Formula  Space group  System  Functional  Remark  Result
rutile (titania)  -  Ni_Ti, charge +1, spin 1/2, about C1 symmetry, nucleus: Ti with 6 O at 1.82 to 2.24 Å, 2.24 Å from the atom with the most spin  HSE06 hybrid DFT  hardly checked against measurements for such a metal; this charge is never the stable one; the ground state is unsure  ⁴⁷Ti principal hyperfine coupling constant (smallest in magnitude) 1.88 MHz; principal titanium-47 hyperfine parameter of intermediate magnitude 2.09 MHz; principal value of A(⁴⁷Ti) with the largest magnitude 2.12 MHz; core spin-polarisation contribution to the ⁴⁷Ti Fermi contact term -0.67 MHz
the reaction Rh(CH2CHCHCH2)(Cp)* → Rh(cyclo[CCHCHCHCH])(CH2CHCHCH2)* + H* on Rh(211) precovered with 11.2 H per nm²  -  1.78 nm² cell  harmonic transition-state theory on r²SCAN+rVV10//rev-vdW-DF2  the same calculation in rev-vdW-DF2 missed its lab check on clean surfaces' barriers; the slab's lower magnetic state isn't used; may be too fast, as any rise to the separated fragments isn't counted  200 °C forward rate constant, log10(k/s⁻¹) 8.2; 300 °C forward rate constant, log10(k/s⁻¹) 9.0; 400 °C forward rate constant, log10(k/s⁻¹) 9.6; decadic logarithm of the reactive sticking coefficient at 300 °C in the absence of blocking by the layer 0.0
In-Ga-Zn oxide (amorphous, 2:1:3 metal atomic ratio)  -  O atom (of a hydroxyl; neighbours Zn at 1.97 Å (which has 4 O), Zn at 1.97 Å (4 O), Zn at 2.10 Å (4 O); H at 0.986 Å; 0.99 Å from the defect) at interstitial H (charge +1; as a hydroxyl; nearest metals Zn at 2.4 Å, Zn at 2.5 Å, Zn at 2.6 Å, Ga at 2.9 Å and Zn at 3.2 Å)  r²SCAN with half a core hole  such values missed their lab check; a learned potential made the glass; includes a lasting rearrangement of the glass  shift in the O K-edge absorption threshold with respect to the same atom without the defect 2.49 eV; shift in the center of gravity of the O K-edge absorption relative to the same atom without the defect 1.23 eV
H_Al in RuAl(100) (Al termination, depth 5.8 Å)  -  H sits at the side of the vacancy, whose formation is included  r²SCAN+rVV10 on rescaled rev-vdW-DF2 geometries  the same calculation in rev-vdW-DF2 missed its lab check on pure metals  replacement energy of Al by H, with ½ H2(g) as the H source and solid Al as the Al reservoir 4.25 eV
IrCl(CO)3* → Ir(CO)3* + Cl* on Ir(111) precovered with 3.9 C2H5/nm²  -  1.03 nm² cell  rev-vdW-DF2  the saddle has no imaginary mode on a rigid slab  d(Ir–Cl) at the transition state for the bond being cleaved 2.75 Å; net Bader charge on the adsorbate in the activated complex -0.66 e; zero-point energy correction to the forward activation energy -0.01 eV
gas-phase ligand exchange Ti(N(CH3)2)3Cp + AlH3 → TiH(N(CH3)2)3 + AlH2Cp  -  -  transition-state theory with Eckart tunneling on ωB97M-V//ωB97X-D3(BJ)  not checked against measurements  log10 rate constant (cm3 molecule-1 s-1, 100 °C, high-P limit) -16.6; log10 rate constant (cm3 molecule-1 s-1, 200 °C, high-P limit) -16.1; log10 rate constant (cm3 molecule-1 s-1, 300 °C, high-P limit) -15.8; log10 rate constant (cm3 molecule-1 s-1, 400 °C, high-P limit) -15.5
Cu2O(111) (clean surface)  -  Cl atom (in Cl2HSi; bonded to Si, and to Cu of the surface) of reacted SiHCl3 (split into Cl2HSi (on Cu and O) and Cl (on Cu)), coverage 0.81 per nm²  HSE06 ΔSCF on r²SCAN+rVV10 geometries  its lab check passed, but had no case like this; another termination may be more stable; the surface is metastable, as it has a lower form; includes a rearrangement of the slab; other products may be lower  Cl 2p3/2 binding energy (referenced to the vacuum level of the adsorbate-free surface, calibrated to one measured line) 205.75 eV
Ta(OH)3Cl2 + H2O → Ta(OH)4Cl + HCl (gas-phase protonolysis)  -  -  CCSD(T)//ωB97X-D3(BJ)  the same calculation in ωB97M-V missed its lab check on transition metals' reaction enthalpies  reaction enthalpy ΔHr (298 K) 10.8 kJ mol⁻¹
α-PdCl2(110)  -  reaction Pd* + N2H4(g) → Pd(N2H4)* at a top Pd atom (originally bonded to 4 Cl), 1.55 nm² cell  r²SCAN+rVV10  not checked against measurements  reaction energy of ligand uptake -0.72 eV
Ru(0001), with a quarter layer of O in hcp hollows (2×2)  -  N atom (bonded to 2 C and Hf; one of 2 alike) of intact adsorbed Hf(NEtMe)4, coverage 0.57 per nm²  r²SCAN ΔSCF on r²SCAN+rVV10 geometries  its lab check passed, but had no case like this  N 1s core-level binding energy relative to EF (calibrated against one experimental peak) 397.86 eV
gas-phase ligand exchange Ir(EtCp)(CO)2 + AlCl3 → IrCl(CO)2 + Al(EtCp)Cl2  -  -  ωB97X-D3(BJ)  -  length of the newly formed Ir–Cl bond in the first product 2.23 Å; MBO of the newly formed Ir–Cl bond in product 1 0.98; Hirshfeld partial charge on the Ir atom of the first product 0.11 e; Al-C distance (new bond, second product) 2.18 Å; Mayer bond order of the second product's new aluminum–carbon bond 2.16; partial atomic charge of aluminum in the second product (Hirshfeld method) 0.45 e
α-quartz SiO2(0001) with 9.7 geminal silanols per nm²  -  band of the bend of OH bonded to Si (the lower in wavenumber of 2 such; 3 modes per cell), 1.4 nm² cell  r²SCAN+rVV10  not checked against measurements  surface-normal component of the infrared intensity per cell 190 km/mol
MgO  Fm-3m  Sc on Mg's site next to interstitial H, charge +1, spin 1/2, about C3v symmetry, nucleus: O with 1 H at 1.98 Å, 5 Mg at 2.08 to 2.23 Å and 1 Sc at 2.13 Å, 1.98 Å from the atom with the most spin, mean of 3 alike  HSE06 hybrid DFT  this charge is never the stable one  ¹⁷O isotropic hyperfine coupling constant -56.0 MHz; axial component of the ¹⁷O hyperfine tensor, (A∥ − A_iso)/2 -16.7 MHz; e²qQ/h for ¹⁷O 0.43 MHz; quadrupole asymmetry parameter 0.04; Voronoi spin population of the atom 0.097 electrons; s-orbital spin population in the atom's PAW sphere 0.007 electrons
rutile SnO2  P42/mnm  N migration by the interstitial mechanism, path: the lowest for long-range travel along one line, charge +3  r2SCAN meta-GGA  not checked against measurements  lowest eigenvalue of the saddle-point elastic dipole tensor relative to the orientation-averaged ground state (positive for lattice expansion) -10.4 eV; ΔP2 (ΔP1 ≤ ΔP2 ≤ ΔP3), principal values of the saddle-point elastic dipole minus the orientation-averaged ground-state dipole, positive = expansive -4.5 eV; max. principal value of the migration dipole tensor, transition state minus orientational average of the ground state (> 0 for expansion) 3.9 eV
Ga3AlP4  P-43m  Ir on Al's site, an ordered alloy, with the pure elements as reservoirs  rev-vdW-DF2 with HSE06 band edges  a lower state may be missing; not checked against measurements  formation energy for EF in the middle of the band gap 2.61 eV; most stable charge state with the Fermi level at midgap 0.00 e
In-Ga-Zn oxide (amorphous, 4:1:1 metal atomic ratio)  -  In atom (bonded to 6 O at 2.06 to 2.48 Å), defect-free, quenched sample 6  r²SCAN with semicore states  such values missed their lab check, which had only other elements; a learned potential made the glass; the sign means little, as η is near 1  C_Q(¹¹⁵In) 212 MHz
protonolysis channel of the gas-phase RhCl(PF3)2 + HN(CH3)2 reaction leading to Rh(N(CH3)2)(PF3)2 + HCl  -  -  collision-limit rate theory on PW6B95-D3(BJ)//ωB97X-D3(BJ)  the same calculation in ωB97M-V missed its lab check on rates; no saddle was found, and the real rate may be far lower; the pair may be trapped as a complex  log10 k∞ at 100 °C (upper limit, k∞ in cm³ molecule⁻¹ s⁻¹) -20.3; log10 k∞ at 200 °C (upper limit, k∞ in cm³ molecule⁻¹ s⁻¹) -18.3; log10 k∞ at 300 °C (upper limit, k∞ in cm³ molecule⁻¹ s⁻¹) -16.9; log10 k∞ at 400 °C (upper limit, k∞ in cm³ molecule⁻¹ s⁻¹) -16.0
a single Ag adatom at an A step (with a square microfacet) of Au(111)  -  -  RPBE  the same calculation in r2SCAN+rVV10 missed its lab check on metal adatoms  adsorption energy at the step foot, relative to the free atom (negative = bound) -2.026 eV
GaN (gallium(III) nitride)  -  Ge_Ga–Mn_Ga center, net spin 3 μB at charge +2 and 4 μB at charge +1  HSE06 hybrid DFT  the pair isn't bound at some charges; from an extrapolated curve; such barriers missed their lab check, and real ones can be far lower  classical e⁻ capture barrier (CCD curve crossing, q_initial = +2) 1.45 eV
alpha-aluminium oxide  -  F_O–H_i center, net spin 1 μB at charge +1 and 0 μB at charge 0  r2SCAN meta-GGA  one charge is never the lowest (negative U); such energies were too low in their lab check  Eem for electron capture at q = +1 (vertical, if radiative) 1.29 eV; vertical electron photoionization energy of the defect in charge state 0 6.82 eV; photon energy of vertical emission on hole capture at charge 0, if radiative 0.33 eV; vertical optical ionization energy, hole to the valence band, initial charge state +1 5.86 eV
the gas-phase abstraction Cu(Me-amd) + H → Cu(CH3NC(CH3)NCH2) + H2  -  Me-amd: N,N'-dimethylacetamidinate  CCSD(T)//ωB97X-D3(BJ)  the same calculation in ωB97M-V missed its lab check on transition metals' reaction enthalpies  reaction enthalpy ΔHr (298 K) -102.2 kJ mol⁻¹
amorphous indium-zinc oxide (1:1 In:Zn)  -  O atom (bonded to 4 In; 2.93 Å from the defect) at interstitial H (charge -1; as a hydroxyl; nearest metals In at 2.6 Å, Zn at 2.6 Å, In at 2.6 Å, In at 2.9 Å and Zn at 2.9 Å)  LAK on r²SCAN geometries  such values missed their lab check; a learned potential made the glass; metals trap two of the electrons, and in HSE06 such forms are almost never as stable as charge +1; includes a lasting rearrangement of the glass  C_Q(¹⁷O) 1.71 MHz
HfO2 (hafnium dioxide)  Pca2_1  Ti_Hf–O_i center, charge +1, spin 1/2, about C1 symmetry, nucleus: O with 1 O at 1.31 Å, 1 Ti at 2.05 Å and 1 Hf at 2.25 Å, part of the defect, 1.31 Å from the atom with the most spin  PBEsol on HSE06 geometries  this charge is never the stable one; the electron may be partly the host's own  ¹⁷O isotropic hyperfine coupling constant -14.6 MHz; axial component of the ¹⁷O hyperfine tensor, (A∥ − A_iso)/2 -56.1 MHz; e²qQ/h for ¹⁷O -13.1 MHz; Voronoi spin population of the atom 0.325 electrons
In-Ga-Zn oxide (amorphous, 1:1:2 metal atomic ratio)  -  O atom (neighbours Ga at 1.85 Å (which has 5 O), In at 2.10 Å (5 O), In at 2.15 Å (6 O), Zn at 2.38 Å (5 O)), defect-free, quenched sample 5, 1 eV broadening, energy scale calibrated to ZnO's measured peak  r²SCAN with a full core hole  such values missed their lab check; a learned potential made the glass  photon energy at which the O K-edge absorption cross section first reaches 0.25 Mb 532.22 eV; O K-edge XAS centroid (528–548 eV) 538.37 eV; energy of the 1st of 3 peaks in the oxygen K-edge X-ray absorption spectrum 534.5 eV; position of the 2nd of 3 oxygen K-edge absorption peaks 537.1 eV; oxygen K-edge NEXAFS peak position (3rd peak out of 3) 539.3 eV
gaseous GaF2  -  name: gallium difluoride  G0W0@ωB97X-D3(BJ)//ωB97X-D3(BJ)  not checked against measurements  binding energy of occupied level 7, counted from the highest, with levels of like energy grouped 17.3 eV; binding energy of occupied level 8, counted from the highest, with levels of like energy grouped 28.2 eV; binding energy of occupied level 9, counted from the highest, with levels of like energy grouped 28.5 eV; binding energy of occupied level 10, counted from the highest, with levels of like energy grouped 35.8 eV
gaseous WF5(SMe)  -  name: pentafluoro(methanethiolato)tungsten  G0W0@ωB97X-D3(BJ)//ωB97X-D3(BJ)  not checked against measurements  binding energy of occupied level 13, counted from the highest, with levels of like energy grouped 17.1 eV; binding energy of occupied level 14, counted from the highest, with levels of like energy grouped 17.6 eV; binding energy of occupied level 15, counted from the highest, with levels of like energy grouped 18.0 eV; binding energy of occupied level 16, counted from the highest, with levels of like energy grouped 18.1 eV; binding energy of occupied level 17, counted from the highest, with levels of like energy grouped 18.8 eV; binding energy of occupied level 18, counted from the highest, with levels of like energy grouped 21.3 eV
amorphous indium-gallium oxide (2:1 In:Ga)  -  Ga atom (bonded to 4 O; 3.63 Å from the defect) at an O vacancy (charge 0; the missing O was bonded to 2 In and 2 Ga; nearest metals In at 1.7 Å, Ga at 1.7 Å, In at 2.1 Å, Ga at 2.9 Å and Ga at 3.6 Å)  r2SCAN meta-GGA  such values missed their lab check; a learned potential made the glass; includes a lasting rearrangement of the glass  C_Q (e²qQ/h) of ⁷¹Ga 15.8 MHz; η (EFG) 0.86
dissociation of adsorbed MoCl4 into MoCl3* and Cl* on Si-terminated MoSi2(112) (tetragonal phase) bearing 6.5 CH3 per nm²  -  1.24 nm² cell  rev-vdW-DF2  the layer has a lower arrangement that the search missed; the surface itself rearranges; the layer rearranges into a higher form than its reference, and a lower one may exist; may include a further rebuilding of the surface  d(Mo–Cl) at the transition state for the bond being cleaved 2.87 Å; TS imaginary mode frequency with a frozen slab (absolute value) 55 cm^-1; net Bader charge on the adsorbate in the activated complex -1.34 e; zero-point energy correction to the forward activation energy -0.01 eV
HfZrO4 (hafnium zirconate)  Pc  Al_Hf–C_O center, polar orthorhombic phase, Hf and Zr in alternate (001) planes, charge +3, at a 3-fold site of O, C1 symmetry  r2SCAN meta-GGA  -  interatomic distance d_C–O from the defect C, averaged over 2 adjacent O atoms 1.296 Å; interatomic distance d_Al–O from the defect Al, averaged over 3 adjacent O atoms 1.832 Å; total spin magnetic moment 0 μB
MgF2 bulk phase  P42/mnm  etch reaction MgF2(s) + 2 Hacnac(g) → Mg(acnac)2(g) + 2 HF(g) (acnac = 4-iminopent-2-en-2-olate)  HSE06-D3(BJ)//r²SCAN+rVV10  only r2SCAN+rVV10 has a lab check's verdict  overall reaction energy, normalized per atom removed 3.22 eV
O vacancy near the interface of orthorhombic Hf0.5Zr0.5O2(100) on amorphous Al2O3  -  1.0 Å into the amorphous Al2O3 from interface 2, at a site bonded to 2 Al + 1 Zr  HSE06 hybrid DFT  one site in one model; this method missed its lab check  isotropic 27Al hyperfine parameter at the most spin-polarized atom in charge state +1 636.7 MHz
Si (elemental silicon)  -  N_Si–O_i center, net spin 0 μB at charge +1 and 1 μB at charge 0  DD-r²SCAN  such values missed their lab check  ΔE_rel at q = +1, initial geometry q = 0 0.22 eV; ΔE_rel at q = 0, initial geometry q = +1 0.62 eV